DFT results

Within LAK on r2SCAN geometries, a hydroxyl's O at interstitial H (charge +1) in amorphous ternary oxide containing gallium and zinc in a mole ratio of 1 to 2 (remark: such values missed their lab check; a learned potential made the glass; most sites include a lasting rearrangement of the glass) is found to have a mean magnitude of the ¹⁷O quadrupolar coupling constant C_Q over 27 sites of 5.86 MHz, a minimum magnitude of the ¹⁷O quadrupolar coupling constant C_Q over 27 sites of 4.25 MHz, a ¹⁷O NMR quadrupolar coupling magnitude abs(C_Q), highest of 27 sites of 7.15 MHz, a site-to-site variation in the absolute ¹⁷O quadrupole coupling constant C_Q (1σ, 27 sites) of 0.82 MHz, a 7-site mean of the magnitude of C_Q = eQV_zz/h for O-17 bound to 1 Ga and 1 Zn of 6.09 MHz and a 6-site mean of the magnitude of C_Q = eQV_zz/h for O-17 bound to 1 Ga and 2 Zn of 5.22 MHz. A hydroxyl's O at interstitial H (charge +1) in amorphous ternary oxide containing gallium and zinc in a mole ratio of 2 to 1 was studied in DFT-r2SCAN (remark: such values missed their lab check; a learned potential made the glass; some sites include a lasting rearrangement of the glass), where its 8-site mean of the magnitude of C_Q = eQV_zz/h for O-17 bound to 1 Ga and 2 Zn equals 5.14 MHz. The O atom (of those within 4 Å) whose 1s level changes most at interstitial H (charge -1) in amorphous In-Ga-Zn-O (In:Ga:Zn = 2:3:1) was studied in LAK on r2SCAN geometries (remark: such values missed their lab check; a learned potential made the glass; some sites aren't minima in HSE06; some sites include a lasting rearrangement of the glass; most sites probably have a lower form), where its 11-site mean of the magnitude of C_Q = eQV_zz/h for O-17 bound to 1 In and 2 Ga equals 4.78 MHz and its mean abs(C_Q) of ¹⁷O over 3 sites coordinated by 1 In, 1 Ga and 1 Zn equals 4.92 MHz. Within DFT-r2SCAN, the O atom (of those within 4 Å) whose 1s level changes most at an O vacancy holding one H (charge -1; with two electrons trapped on metals) in amorphous ternary oxide containing gallium and zinc in a mole ratio of 1 to 5 (remark: such values missed their lab check; a learned potential made the glass; some sites may ionize in a larger cell; some sites aren't minima in HSE06; most sites are probably less stable than at charge +1) is found to have a mean magnitude of the ¹⁷O quadrupolar coupling constant C_Q over 25 sites of 3.10 MHz, a minimum magnitude of the ¹⁷O quadrupolar coupling constant C_Q over 25 sites of 1.11 MHz, a ¹⁷O NMR quadrupolar coupling magnitude abs(C_Q), highest of 25 sites of 5.50 MHz, a site-to-site variation in the absolute ¹⁷O quadrupole coupling constant C_Q (1σ, 25 sites) of 1.20 MHz, a 3-site mean of the magnitude of C_Q = eQV_zz/h for O-17 bound to 1 Ga and 2 Zn of 4.29 MHz and a 9-site mean of the magnitude of C_Q = eQV_zz/h for O-17 bound to 1 Ga and 3 Zn of 2.75 MHz. The O atom (of those within 4 Å) whose 1s level changes most at an O vacancy holding one H (charge -1; with two electrons trapped on metals) in amorphous In-Ga oxide (In:Ga = 1:1) was studied in DFT-r2SCAN (remark: such values missed their lab check; a learned potential made the glass; some sites may ionize in a larger cell; some sites aren't minima in HSE06; some sites include a lasting rearrangement of the glass; most sites are probably less stable than at charge +1), where its mean magnitude of the ¹⁷O quadrupolar coupling constant C_Q over 33 sites equals 3.84 MHz, its minimum magnitude of the ¹⁷O quadrupolar coupling constant C_Q over 33 sites equals 1.53 MHz, its ¹⁷O NMR quadrupolar coupling magnitude abs(C_Q), highest of 33 sites equals 5.84 MHz, its site-to-site variation in the absolute ¹⁷O quadrupole coupling constant C_Q (1σ, 33 sites) equals 1.25 MHz, its 10-site mean of the magnitude of C_Q = eQV_zz/h for O-17 bound to 2 In and 1 Ga equals 4.40 MHz and its site-averaged ¹⁷O quadrupolar coupling magnitude abs(C_Q) over 4 sites bonded to 3 In equals 4.03 MHz. The O atom (of those within 4 Å) whose 1s level changes most at interstitial H (charge -1) in amorphous ternary oxide containing gallium and zinc in a mole ratio of 5 to 1 was studied in DFT-r2SCAN (remark: such values missed their lab check; a learned potential made the glass; some sites include a lasting rearrangement of the glass; most sites probably have a lower form), where its 4-site mean of the magnitude of C_Q = eQV_zz/h for O-17 bound to 3 Ga and 1 Zn equals 3.40 MHz. Within DFT-r2SCAN, the O atom (of those within 4 Å) whose 1s level changes most at an O vacancy holding one H (charge -1; with two electrons trapped on metals) in amorphous In-Ga-Zn-O (In:Ga:Zn = 1:3:2) (remark: such values missed their lab check; a learned potential made the glass; some sites may ionize in a larger cell; some sites aren't minima in HSE06; some sites include a lasting rearrangement of the glass; most sites are probably less stable than at charge +1) is found to have a 3-site mean of the magnitude of C_Q = eQV_zz/h for O-17 bound to 1 In and 2 Ga of 4.75 MHz and a mean abs(C_Q) of ¹⁷O over 3 sites coordinated by 1 In, 1 Ga and 1 Zn of 4.48 MHz. The O atom (of those within 4 Å) whose 1s level changes most at an O vacancy holding one H (charge +1) in amorphous In-Ga-Zn-O (In:Ga:Zn = 1:2:1) was studied in DFT-r2SCAN (remark: such values missed their lab check; a learned potential made the glass; some sites include a lasting rearrangement of the glass), where its mean magnitude of the ¹⁷O quadrupolar coupling constant C_Q over 24 sites equals 4.55 MHz, its minimum magnitude of the ¹⁷O quadrupolar coupling constant C_Q over 24 sites equals 1.72 MHz, its ¹⁷O NMR quadrupolar coupling magnitude abs(C_Q), highest of 24 sites equals 6.80 MHz, its site-to-site variation in the absolute ¹⁷O quadrupole coupling constant C_Q (1σ, 24 sites) equals 1.62 MHz, its 5-site mean of the magnitude of C_Q = eQV_zz/h for O-17 bound to 2 Ga and 1 Zn equals 5.44 MHz and its 3-site mean of the magnitude of C_Q = eQV_zz/h for O-17 bound to 2 In and 1 Ga equals 5.61 MHz.